When rhombohedral HgMn3O7 [R-3, rhombohedral] is calculated with r2SCAN+U, the ab-plane effective electron mass is 2.1 m_0 and the electron effective mass along c is 1.5 m_0. We ran r2SCAN+U on LiVHP2O7 [P-1] and found that its electron effective mass m_e* at 18° to [10−1] is 0.52 m_0, its electron effective mass m_e* at 15° to [101] is 0.56 m_0 and its electron effective mass m_e* (10° off the b-axis) is 0.64 m_0. We ran r2SCAN+rVV10 on Ba2MnP2 [Ibam] and found that its electron effective mass along c is 0.25 m_0, its effective electron mass in the b direction is 0.81 m_0 and its electron effective mass m_e* along the a direction is 0.81 m_0. When Cs2B12Cl12 [R-3] is calculated with r²SCAN, the ab-plane effective electron mass is 0.97 m_0 and the electron effective mass along c is 2.1 m_0. When tetragonal Rb4SeS [P4/mmm, tetragonal] is calculated with r2SCAN+rVV10, the ab-plane effective electron mass is 0.35 m_0 and the electron effective mass along c is 0.34 m_0. When Ba3OS2 [P-3m1] is calculated with r2SCAN+rVV10, the ab-plane effective electron mass is 0.46 m_0 and the electron effective mass along c is 0.49 m_0. We ran r2SCAN+rVV10 on RbNpH2Cl8 [P-1] and found that its m_e* along [1−10] is 3.8 m_0. We ran r2SCAN+rVV10 on monoclinic Y2BrCl2 [C2/m, monoclinic] and found that its effective electron mass in the b direction is 0.92 m_0, its m_e* (8° from [001]) is 1.4 m_0 and its electron effective mass m* along a direction tilted 8° from the reciprocal axis a* is 5.7 m_0. We ran r2SCAN+rVV10 on orthorhombic Cd3AsCl3 [Pnma, orthorhombic] and found that its effective electron mass in the b direction is 0.23 m_0, its electron effective mass m_e* along the a direction is 0.23 m_0 and its electron effective mass along c is 0.25 m_0. We ran r2SCAN+rVV10 on monoclinic C18H8S6 [P21/c, monoclinic] and found that its electron effective mass m_e* along the a direction is 2.7 m_0, its effective electron mass in the b direction is 3.2 m_0 and its conduction-band effective mass normal to the (001) plane is 41 m_0. When KV4O8 [C2/m] is calculated with r2SCAN+U, the effective electron mass in the b direction is 2.3 m_0, the electron effective mass m_e* along the a direction is 3.0 m_0 and the electron effective mass along c is 26 m_0. We ran r2SCAN+rVV10 on RbVP2S7 [C2] and found that its m_e* (2° from [100]) is 4.6 m_0 and its effective electron mass in the b direction is 21 m_0. We ran r2SCAN+U+rVV10 on fluckite CaMn(HAsO4)2·2H2O and found that its electron effective mass m_e* at 8° to [1−10] is 0.48 m_0, its electron effective mass m_e* at 13° to [11−1] is 0.49 m_0 and its electron effective mass m_e* at 18° to [101] is 0.53 m_0. When monoclinic SiO2 (silicon dioxide) [Cm, monoclinic] is calculated with r²SCAN, the m_e* (6° from [001]) is 0.65 m_0, the effective electron mass in the b direction is 0.66 m_0 and the electron effective mass m* along a direction tilted 6° from the reciprocal axis a* is 0.73 m_0. Experimentally, SiO2 (amorphous) has an electron mass of 0.5 m_e (film, tunnelling effective mass, thermally grown thin oxide, Fowler-Nordheim tunnelling). When orthorhombic Cs6H4S [Cmcm, orthorhombic] is calculated with r2SCAN+rVV10, the electron effective mass along c is 0.78 m_0, the electron effective mass m_e* along the a direction is 0.82 m_0 and the effective electron mass in the b direction is 2.6 m_0. We ran r²SCAN on Sr2Ti7O16 [R-3] and found that its ab-plane effective electron mass is 12 m_0 and its electron effective mass along c is 3.9 m_0. When tetragonal Sr2CoO2Cl2 [I4/mmm, tetragonal] is calculated with r2SCAN+U, the ab-plane effective electron mass is 5.0 m_0. When monoclinic LiNdP4O12 (lithium neodymium tetraphosphate) [C2/c, monoclinic] is calculated with r²SCAN, the electron effective mass m_e* at 20° to [101] is 0.56 m_0, the effective electron mass in the b direction is 0.58 m_0 and the electron effective mass m_e* at 14° to [10−1] is 0.61 m_0. When rhombohedral Cs2Eu(CO3)2 [R-3m, rhombohedral] is calculated with r²SCAN, the ab-plane effective electron mass is 0.71 m_0 and the electron effective mass along c is 2.4 m_0. When triclinic C4H8N10O6 [P-1, triclinic] is calculated with r2SCAN+rVV10, the electron effective mass m_e* along the a direction is 5.3 m_0. When triclinic C3H4ON2S [P-1, triclinic] is calculated with r2SCAN+rVV10, the electron effective mass m_e* at 22° to [110] is 0.66 m_0, the m_e* (11° from [001]) is 2.8 m_0 and the electron effective mass m_e* at 22° to [1−10] is 5.9 m_0. When monoclinic GeIrSe [P21, monoclinic] is calculated with r²SCAN, the m_e* (2° from [001]) is 0.94 m_0, the electron effective mass m* along a direction tilted 2° from the reciprocal axis a* is 2.0 m_0 and the effective electron mass in the b direction is 4.3 m_0. We ran r²SCAN on orthorhombic LuYO3 [Pnma, orthorhombic] and found that its effective electron mass in the b direction is 0.44 m_0, its electron effective mass along c is 0.49 m_0 and its electron effective mass m_e* along the a direction is 0.64 m_0. We ran r2SCAN+rVV10 on tetragonal MgHg2Cd2Te5 [I-4m2, tetragonal] and found that its ab-plane effective electron mass is 0.080 m_0 and its electron effective mass along c is 0.092 m_0.